Computed values

one S atom on free-standing graphene with a single C vacancy whose 3 rim atoms are replaced by N, at the transition state for permeation / rev-vdW-DF2 on r2SCAN+rVV10 geometries (remark: bonds of the sheet break open) / net spin moment 0.82 μ_B
near-interface Ge_Ga in an a-HfO2/a-InGa3Zn2O8 stack, d = 0.6 Å from interface 2 into a-InGa3Zn2O8, local coordination 4 × O / HSE06 hybrid DFT (remark: one site in one model) / total spin magnetisation in charge state +1 0.00 μ_B / Ge–O bond length, the shortest bond of the Ge atom, in charge state +1 1.711 Å / IAO partial charge on Ge (charge state +1) 1.58 e
1H-MoS2 monolayer (free-standing) with two nearest-possible S vacancies on opposite faces, plus one P atom, position: landing site / rev-vdW-DF2 on r2SCAN+rVV10 geometries / net spin moment 1 μ_B
oxygen interstitial near the heterointerface of an amorphous HfO2 film on amorphous Al2O3, a-HfO2 side, 4.4 Å from interface 2, nearest neighbors 1 Hf and 2 O (q = +2), 3 Hf (q = -2) / HSE06 hybrid DFT (remark: one site in one model) / total spin magnetisation in charge state +2 0.00 μ_B / shortest bond distance from the O atom, to a neighboring O, charge state +2 1.430 Å / IAO partial charge on O (charge state +2) 0.01 e
regular Si-Si bond with added H and F near the interface of SiO2 on Si(001) (model 2), 1.9 angstroms inside the silicon from interface 1 / HSE06 hybrid DFT (remark: one site in one model) / total spin magnetisation in charge state 0 0.00 μ_B
interstitial H near the interface of HfO2 on GaAs(110), 0.2 Å into the GaAs from interface 2, the lower (110) face of GaAs against HfO2, bonded to 1 O at charge +1, bonded to 2 Hf at charge -1 / HSE06 hybrid DFT (remark: one site in one model; its depth differs with its charge) / total spin magnetisation in charge state -1 0.00 μ_B / H–Hf bond length, the shortest bond of the H atom, in charge state -1 2.020 Å / IAO partial charge on H (charge state -1) -0.29 e
near-interface In_Si in an a-SiO2/a-InGaZnO4 stack, d = 0.9 Å from interface 2 into a-SiO2, local coordination 4 × O / HSE06 hybrid DFT (remark: one site in one model) / total spin magnetisation in charge state +1 0.00 μ_B / In–O bond length, the shortest bond of the In atom, in charge state +1 2.014 Å / IAO partial charge on In (charge state +1) 1.34 e
Fe_Zr defect in a free-standing 1T-ZrS2 monolayer / HSE06 hybrid DFT (remark: such sites, shapes and spins missed their lab check) / total magnetic moment (spin only) in charge state -2 4 μ_B / shortest Fe–S interatomic distance at charge -2 2.54 Å / Bader (QTAIM) charge of the Fe atom, q = -2 1.19 e
near-interface Si dangling bond (3 × N back bonds) with SH added, Si3N4 on polar GaN faces, N-face (000-1) GaN/a-Si3N4 interface 2, 1.0 Å into the Si3N4 / HSE06 hybrid DFT (remark: one site in one model; the passivant also bonds to other atoms) / total spin magnetisation in charge state 0 0.00 μ_B
Si vacancy near the interface of nitrided SiO2 on Si0.75Ge0.25(110) strained to Si, in the Si0.75Ge0.25, 2.7 Å away from interface 1, site bonded to 2 germanium and 2 silicon atoms / HSE06 hybrid DFT (remark: one site in one model) / total spin magnetisation in charge state -2 0.00 μ_B / closest Si···Ge approach across the vacancy at charge state -2 2.62 Å
silicon dangling bond back-bonded to three N atoms with an S atom added, near the interface of SiO2 on Si3N4, 6.8 Å into the a-Si3N4 from interface 1 / HSE06 hybrid DFT (remark: one site in one model; the passivant doesn't stay bonded at the defect; the defect moves or rebonds away from this site; its rebonding leaves an atom further out short of a bond) / total spin magnetisation in charge state +3 0.00 μ_B / S–N bond length, the shortest bond of the S atom, in charge state +3 1.707 Å / IAO partial charge on S (charge state +3) 0.46 e
Si adatom defect in free-standing monolayer MoSi2N4 / HSE06 hybrid DFT (remark: such sites, shapes and spins missed their lab check) / total magnetic moment (spin only) in charge state +1 1 μ_B / total magnetic moment (spin only) in charge state 0 2 μ_B / total magnetic moment (spin only) in charge state -1 1 μ_B
interstitial H near the interface of nitrided SiO2 on 4H-SiC(11-20), host a-SiO2, depth from interface 1: 1.4 Å, bonded neighbors: 1 N at q = +1, 1 Si at q = -1 / HSE06 hybrid DFT (remark: one site in one model) / total spin magnetisation in charge state -1 0.00 μ_B / H–Si bond length, the shortest bond of the H atom, in charge state -1 1.496 Å / IAO partial charge on H (charge state -1) -0.24 e
O vacancy near the interface of orthorhombic HfO2(100) on amorphous SiO2, distance from interface 2 into o-HfO2: 0.3 Å, site bonded to 2 hafnium and 1 silicon atoms / HSE06 hybrid DFT (remark: one site in one model; the defect moves or rebonds away from this site) / total spin magnetisation in charge state +2 0.00 μ_B / closest Si···Hf approach across the vacancy at charge state +2 2.98 Å
silicon vacancy near the interface between SiO2 and Si0.5Ge0.5(001) strained to the Si lattice, in the Si0.5Ge0.5, 4.9 Å away from interface 1, site bonded to 2 germanium and 2 silicon atoms / HSE06 hybrid DFT (remark: one site in one model) / total spin magnetisation in charge state +1 1 μ_B / closest Si···Ge approach across the vacancy at charge state +1 2.91 Å / largest local magnetic moment by Hirshfeld analysis, on Si, charge state +1 0.47 μ_B
one O2 molecule on free-standing graphene with a divacancy whose 4 rim atoms are replaced by N, dissociated and chemisorbed / r2SCAN+rVV10 (remark: one such state, which may not be the lowest) / net spin moment 0.00 μ_B
a Si vacancy near the interface of HfO2 on Si(001), 8.5 Å into the Si from interface 2, the lower (001) face of Si against HfO2, at a site bonded to 4 Si / HSE06 hybrid DFT (remark: one site in one model) / total spin magnetisation in charge state -2 0.00 μ_B / closest Si–Si distance across the vacancy at charge -2 2.58 Å
N on O's site with added H near the interface of amorphous HfO2 on amorphous In3GaZn2O8, 0.5 Å into the amorphous In3GaZn2O8 from interface 1 / HSE06 hybrid DFT (remark: one site in one model; the passivant doesn't stay bonded at the defect) / total spin magnetisation in charge state +3 1 μ_B / largest local magnetic moment by Hirshfeld analysis, on N, charge state +3 0.55 μ_B
Si vacancy near the interface of HfO2/SiO2 on Si (110), 4.4 Å into the Si from interface 4, the lower (110) face of Si against SiO2, at a site bonded to 4 Si / HSE06 hybrid DFT (remark: one site in one model) / total spin magnetisation in charge state +1 1 μ_B / closest Si–Si distance across the vacancy at charge +1 2.83 Å / largest local magnetic moment by Hirshfeld analysis, on Si, charge state +1 0.56 μ_B
interstitial carbon near the 4H-SiC(0001)/Al2O3 interface, 4.4 Å deep in the 4H-SiC from interface 1, Si face (0001) in contact with Al2O3, bonds to 1 C + 2 Si in charge state +2, to 1 C + 3 Si in charge state -2 / HSE06 hybrid DFT (remark: one site in one model) / total spin magnetisation in charge state -2 0.00 μ_B / shortest bond distance from the C atom, to a neighboring C, charge state -2 1.475 Å / IAO partial charge on C (charge state -2) -0.90 e
Sn on Ga's site with added H near the interface of amorphous HfO2 on amorphous InGaZnO4, 1.2 Å into the amorphous InGaZnO4 from interface 1 / HSE06 hybrid DFT (remark: one site in one model) / total spin magnetisation in charge state +2 0.00 μ_B
near-interface Ge dangling bond backed by three O, GeO2 on Ge(111), 5.9 Å into the a-GeO2 from interface 2 / HSE06 hybrid DFT (remark: one site in one model; its depth differs with its charge) / total spin magnetisation in charge state +1 0.00 μ_B / Ge–O bond length, the shortest bond of the Ge atom, in charge state +1 1.710 Å / IAO partial charge on Ge (charge state +1) 1.68 e
O vacancy in the near-interface region of amorphous SiO2 on a single MoS2 layer, d = 7.3 Å from interface 2 into a-SiO2, local coordination 2 × Si / HSE06+D3(BJ) (remark: one site in one model) / total spin magnetisation in charge state +2 0.00 μ_B / closest Si–Si distance across the vacancy at charge +2 4.93 Å
a Se vacancy with added NH near the interface of amorphous HfO2 on monolayer WSe2, 1.6 Å into the monolayer WSe2 from interface 1 / HSE06+D3(BJ) (remark: one site in one model) / total spin magnetisation in charge state -1 1 μ_B / largest local magnetic moment by Hirshfeld analysis, on Hf, charge state -1 0.20 μ_B
O vacancy near the interface of orthorhombic Hf0.5Zr0.5O2(100) on amorphous Al2O3, 0.8 Å into the orthorhombic Hf0.5Zr0.5O2 from interface 1, at a site bonded to 1 Al + 1 Hf + 1 Zr / HSE06 hybrid DFT (remark: one site in one model) / total spin magnetisation in charge state +2 0.00 μ_B / closest Al···Hf approach across the vacancy at charge state +2 3.25 Å
interstitial H near the interface of amorphous Al2O3 on monolayer MoS2, 6.5 Å into the amorphous Al2O3 from interface 1, bonded to 1 O at charge +1, bonded to 2 Al at charge -1 / HSE06+D3(BJ) (remark: one site in one model) / total spin magnetisation in charge state +1 0.00 μ_B / H–O bond length, the shortest bond of the H atom, in charge state +1 1.018 Å / IAO partial charge on H (charge state +1) 0.38 e
a Ge vacancy near the interface of SiO2 on relaxed Si0.25Ge0.75(001), 9.0 Å into the Si0.25Ge0.75 from interface 2, at a site bonded to 3 Ge + 1 Si / HSE06 hybrid DFT (remark: one site in one model) / total spin magnetisation in charge state +1 1 μ_B / closest Ge–Ge distance across the vacancy at charge +1 3.67 Å / largest local magnetic moment by Hirshfeld analysis, on Ge, charge state +1 0.30 μ_B
interstitial H near the interface of ZrO2/SiO2 on Si(001), 0.7 Å into the amorphous SiO2 from interface 1, the upper (001) face of Si against SiO2, bonded to 2 Si at charge +1, bonded to 1 Zr at charge -1 / HSE06 hybrid DFT (remark: one site in one model; its depth differs with its charge) / total spin magnetisation in charge state +1 0.00 μ_B / H–Si bond length, the shortest bond of the H atom, in charge state +1 1.577 Å / IAO partial charge on H (charge state +1) -0.17 e
an As vacancy near the interface of pseudomorphic Al0.25Ga0.75As on GaAs(001), 5.0 Å into the Al0.25Ga0.75As from interface 1, at a site bonded to 1 Al + 3 Ga / HSE06 hybrid DFT (remark: one site in one model) / total spin magnetisation in charge state 0 1 μ_B / closest Al···Ga approach across the vacancy at charge state 0 2.95 Å / largest local magnetic moment by Hirshfeld analysis, on Ga, charge state 0 0.27 μ_B
V_As near the In0.5Al0.5As/In0.5Ga0.5As(001) interface, with the In0.5Al0.5As pseudomorphic, in the In0.5Ga0.5As, 9.5 Å away from interface 2, site bonded to 2 gallium and 2 indium atoms / HSE06 hybrid DFT (remark: one site in one model) / total spin magnetisation in charge state -2 1 μ_B / closest Ga···In approach across the vacancy at charge state -2 2.74 Å / largest local magnetic moment by Hirshfeld analysis, on Ga, charge state -2 0.16 μ_B
near-interface Cu_Ga in an a-Al2O3/a-InGa3Zn2O8 stack, d = 0.4 Å from interface 1 into a-InGa3Zn2O8, local coordination 4 × O / HSE06 hybrid DFT (remark: one site in one model; a broken-symmetry spin state; its depth differs with its charge) / total spin magnetisation in charge state +4 2 μ_B / Cu–O bond length, the shortest bond of the Cu atom, in charge state +4 1.839 Å / IAO partial charge on Cu (charge state +4) 1.31 e / largest local magnetic moment by Hirshfeld analysis, on O, charge state +4 0.98 μ_B
Ga dangling bond with three N back-bonds plus an added O atom near the interface between SiO2 and the polar faces of Al0.25Ga0.75N, 0.6 Å inside Al0.25Ga0.75N from interface 1, where its (0001) metal face meets SiO2 / HSE06 hybrid DFT (remark: one site in one model; the passivant doesn't stay bonded at the defect; the defect moves or rebonds away from this site) / total spin magnetisation in charge state +1 0.00 μ_B / O–N bond length, the shortest bond of the O atom, in charge state +1 1.479 Å / IAO partial charge on O (charge state +1) -0.56 e